DFT results

We ran HSE06 ΔSCF on r2SCAN+rVV10 geometries on a C atom (bonded to 3 C and As) of gaseous (tert-butyl)arsine (AsH2(tBu)) (gas phase, single molecule) (remark: its lab check passed, but lacked some of these elements) and found that its C 1s binding energy (referenced to the vacuum level, calibrated to one measured line) is 290.66 eV and its ΔEB(C 1s) relative to C bound to 4 H in CH4(g) is -0.18 eV.
When pyridine adsorbed on clean (110) surface of tungsten (cell footprint 1.13 nm²) is calculated with optB88-vdW//r2SCAN+rVV10 (remark: not checked against measurements), the adsorption energy of the intact molecule, negative when bound is -2.62 eV.
When a C atom (in C8H22HfN3; bonded to 2 H, N and C; one of 4 alike) of the adsorbed product of the step O-Hf(NEt2)3* + NH3 → O-Hf(NH2)(NEt2)2* + HNEt2 (earlier: Hf(NEt2)4 binds at O-H and loses NEt2 as HNEt2) on (101) surface of α-cristobalite SiO2 with a single-silanol density of 4.9 nm⁻² (0.61 nm⁻² coverage) is calculated with HSE06 ΔSCF on r2SCAN+rVV10 geometries (remark: its lab check passed, but had no case like this; the product may have lower forms), the C 1s core ionization energy (relative to the vacuum level of the surface with no adsorbate, calibrated using one experimental peak) is 290.78 eV.
We ran HSE06 on r2SCAN geometries on a Ga atom (bonded to 4 O; 3.91 Å from the defect) at an O vacancy (charge +2; the missing O was bonded to 2 In and 1 Ga; nearest metals Ga at 2.1 Å, In at 2.4 Å, In at 2.8 Å, Ga at 3.5 Å and In at 3.8 Å) in a-InGaZnO4 (cooling rate 270 K/ps) (remark: such values missed their lab check; a learned potential made the glass; includes a lasting rearrangement of the glass) and found that its ⁷¹Ga NMR quadrupolar coupling parameter C_Q is 23.1 MHz.
We ran one-shot HSE06 on r2SCAN+rVV10 orbitals and geometries on a slab model of the orthorhombic Pca21 Hf0.5Zr0.5O2 (011) surface (free-standing, 8 cation layers) (1:1 replacement of O with NH on both faces, 3 per face per 37 Å² cell, Hf and Zr occupying alternate planes, polar along c) (remark: this method missed its lab check; it may have no barrier to the lower form; sensitive to the arrangement of H; only metastable; the k-mesh can miss a band edge) and found that its bulk-referenced ionization potential of the positively polarized surface is 5.74 eV and its ionisation energy from the bulk band edge (polarisation's negative face) is 6.49 eV.
We ran scalar-relativistic Hartree-Fock on the Ni + Ni system (two neutral atoms in free space) (most stable electronic state found, E = 0 for the dissociated atoms) (remark: not checked against measurements) and found that its interatomic potential at 1.2 Å is 34.10 eV, its interatomic potential at 1.3 Å is 22.95 eV, its interatomic potential at 1.4 Å is 16.01 eV, its interatomic potential at 1.5 Å is 11.50 eV, its interatomic potential at 1.6 Å is 8.301 eV and its interatomic potential at 1.8 Å is 4.392 eV.
When the reaction Ta(NMe2)5 → C10H29N5Ta* + H* (by C-H scission; Ta(NMe2)5 = pentakis(dimethylamido)tantalum) at a full inhibitor layer of acetic acid (bound by AcOH → C2H3O2* + ½ H2; 6.7 per nm²), less one molecule per cell, on clean (111) surface of copper (cell footprint 1.48 nm²) is calculated with optB88-vdW//r2SCAN+rVV10 (remark: not checked against measurements; the inhibitors move aside, over an unknown barrier), the transition-state energy relative to the separated reactants is 0.88 eV, the activation barrier from the adsorbed state is 1.93 eV, the ETS(inhibited) − ETS(uninhibited), each at its best site is 1.47 eV and the ΔE_rxn (separated reactants → adsorbed products) is -0.61 eV.
When the reaction TaF5* + H* → TaF4* + HF* on N-terminated ε-TaN(10-11) is calculated with rev-vdW-DF2 (remark: this method missed its lab check; a lower path, on which other bonds change too, may exist; only an estimate, as no saddle converged; a reactant or product has no intact minimum), the activation energy Ea (reference: reactants adsorbed separately) is 2.94 eV.
When In-Ga-Zn oxide (amorphous, 2:2:1 metal atomic ratio) (quenched structure 1, no defects) is calculated with LAK ΔSCF on r2SCAN geometries (remark: such values missed their lab check; a learned potential made the glass), the offset of the average oxygen 1s minus indium 3d binding-energy difference from the crystalline In2O3 value is 0.08 eV, the change in the mean core-level separation Eb(O 1s) − Eb(Ga 2p) compared with the β-Ga2O3 crystal is -0.27 eV and the offset of the average oxygen 1s minus zinc 2p binding-energy difference from the crystalline ZnO value is -0.15 eV.
When Mg/V co-doped zinc-blende AlN (16.7% Mg and 8.33% V, as fractions of cation sites) (relaxed lattice parameters and positions (zero stress), one Al36Mg8V4N48 SQS, no configurational averaging) is calculated with r2SCAN+rVV10, the CN_eff(Al) is 3.9, the mean bond distance of Al to its bonded neighbours is 1.890 angstrom, the CN_eff(V) is 3.9, the mean bond distance of V to its bonded neighbours is 1.818 angstrom, the CN_eff(Mg) is 3.8 and the mean bond distance of Mg to its bonded neighbours is 2.037 angstrom.
When a free-standing (-101) film of 8 cation layers cut from monoclinic (P21/c) HfO2 (with 3 H2O taken up on each face per 35 Å² cell) is calculated with r2SCAN+rVV10 (remark: not checked against measurements; sensitive to the arrangement of H), the mean bond length of OH with 3 nearest-neighbour cations at the face of lower vacuum energy is 2.29 angstrom, the mean QTAIM charge of OH bonded to 3 cations at the surface with the lower vacuum energy level is -0.70 e, the average bond distance d_avg on the lower-vacuum-level face for H2O coordinated by 1 cation is 2.25 angstrom and the average Bader charge of H2O bonded to 1 cation on the surface with the lower vacuum level is -0.02 e.
When the reaction C (second layer) + Ge (top layer) → C (top layer) + Ge (second layer) (direct exchange between the top two layers; the two bonded atoms swap places directly, with no adatom or vacancy to help) on clean Ge(001)-(2×1) surface (cell cross-section 2.56 nm² parallel to the surface) is calculated with HSE06-D3(BJ)//r2SCAN+rVV10 (remark: not checked against measurements), the reaction energy ΔE is -0.16 eV.
When an In atom (bonded to 6 O; to 5 O without the defect; 3.23 Å from the defect) at interstitial H (charge +1; as a hydroxyl; nearest metals Zn at 2.4 Å, Zn at 2.4 Å, In at 2.7 Å, In at 2.8 Å and In at 2.8 Å) in In-Ga-Zn oxide (amorphous, 2:1:3 metal atomic ratio) is calculated with HSE06 on r2SCAN geometries (remark: such values missed their lab check, which had only other elements; a learned potential made the glass), the nuclear quadrupole interaction constant C_Q(¹¹⁵In) is 266 MHz.
When a Ga atom (bonded to 6 O at 1.93 to 2.08 Å) in amorphous In-Ga-O with In:Ga = 1:1 (quenched structure 1, no defects) is calculated with HSE06 on r2SCAN geometries (remark: such values missed their lab check; a learned potential made the glass), the ⁷¹Ga NMR quadrupolar coupling parameter C_Q is -14.4 MHz.
We ran DFT-HSE06 on Co on Ge's site in rutile GeO2 (P42/mnm) (in its lowest form at each charge) (remark: the supercell may bias an open shell's anisotropy; not checked against measurements) and found that its rate of change of formation energy with (001) in-plane biaxial tensile strain at charge 0 is 61 meV/% and its strain coefficient of the formation energy for uniaxial stress along [100], tension positive, charge state q = 0 is 17 meV/%.
We ran DFT-PBEsol on the band of the N-C stretch of CH3 bonded to N (mixed with the skeletal bend at Hf bonded to Ge and three N; N-C stretch of CH2 bonded to C and N; the higher in wavenumber of 2 such; one mode per cell) at the reacting site after the step Ge-H* + Hf(NEtMe)4 → Ge-Hf(NEtMe)3* + HNEtMe on (2×1)-reconstructed Ge(100) surface with each dimer atom capped by a single H (cell covering 1.3 square nanometres) (remark: the product may have lower forms) and found that its ⟨d⟩ of the stretching bonds is 1.449 angstrom.